First-principles data

Compound; Theory; Remark; Height of the Al atom above the sheet's outer atomic plane (charge +1) [Å]; Bader charge of the Al atom (charge +1) [e]; Net spin moment (charge 0) [μB]; Distance from the Al atom to its nearest neighbour, S (charge 0) [Å]; Height of the Al atom above the sheet's outer atomic plane (charge 0) [Å]; Bader charge of the Al atom (charge 0) [e]
Al adatom on free-standing monolayer GaS; HSE06; such sites, shapes and spins missed their lab check; 2.00; 0.84; 1; 2.63; 1.96; 0.81